DFT results

HSE06 on r2SCAN geometries gives an O atom (bonded to 3 In and 1 Zn; 3.33 Å from the defect) at an O vacancy (charge 0; the missing O was bonded to 2 In and 1 Ga; nearest metals In at 2.4 Å, In at 2.5 Å, Ga at 3.1 Å, Ga at 3.4 Å and In at 3.5 Å) in low-density non-crystalline InGaZnO₄ (mass density 5.24 g/cm³) (remark: such values missed their lab check; a learned potential made the glass) a nuclear quadrupole coupling constant C_Q of ¹⁷O of 3.10 MHz.
transition-state theory on rev-vdW-DF2//r2SCAN+rVV10 gives the etch step CH2F2(g) → CH2F (on 1 O and 1 Ti) + F (on 1 Ti) (CH2F2 breaking its C-F bond) on anatase TiO₂ (101) surface without adsorbates (1.16 nm² cell) (remark: not checked against measurements) a log₁₀ of the barrier-crossing rate (s⁻¹ per free site) from the gas phase at 25 °C and 1 Torr of -12.3, a log₁₀ of the barrier-crossing rate (s⁻¹ per free site) from the gas phase at 250 °C and 1 Torr of -6.4, a log₁₀ of the barrier-crossing rate (s⁻¹ per free site) from the gas phase at 600 °C and 1 Torr of -3.0, a log10 of the rate constant in s⁻¹ for reaction from the adsorbed state at 25 °C of -8.7, a log10 of the rate constant in s⁻¹ for reaction from the adsorbed state at 250 °C of 0.1 and a log10 of the rate constant in s⁻¹ for reaction from the adsorbed state at 600 °C of 4.8.
harmonic transition-state theory on rev-vdW-DF2 predicts that the reaction Al(CH3CH(CH2)CH3)(Cp)* → Al(Cp)* + CH3CH(CH2)CH3* on Al-terminated θ-CuAl2(001) (remark: this method missed its lab check on barriers; the path may not begin at the reactant's pose) has a log10 of the reverse rate constant in s⁻¹ at 300 °C, per site at unit coverages of 8.7.
transition-state theory on r2SCAN+rVV10 gives the reaction [C4H9O3P]H* + HfI4 → [C4H9O3P]HfI3* + HI at a full inhibitor layer of butylphosphonic acid (bound by BuPO3H2 + OH* → PC4H10O3* + H2O; 3.4 per nm²), less one molecule per cell, on a-SiO₂ slab with 4.1 surface OH per nm² (1.45 nm² cell, gas at 10 Pa) (remark: not checked against measurements; from a constrained structure, not a true saddle; one patch of a glass that a learned potential made; the products lie above the transition state; the slab has a lower form; with estimated vibrations) an Arrhenius parameter E_a for the rate constant from the adsorbed state at 250 °C of 0.47 eV, a log10 of the frequency factor for reaction of the adsorbed molecule in s⁻¹ at 250 °C of 13.1, a log10(k/s⁻¹) from the adsorbed state at 250 °C of 8.6 and a log10 of the reactive sticking probability at 250 °C of 0.0.